First-principles data

When an In atom (bonded to 5 O at 2.13 to 2.21 Å) in amorphous InGaZnO4 (cooled at 270 K/ps) (defect-free, quenched sample 8) is calculated with HSE06 on r²SCAN geometries (remark: such values missed their lab check, which had only other elements; a learned potential made the glass; the sign means little, as η is near 1), the ¹¹⁵In NQCC (C_Q) is 251 MHz.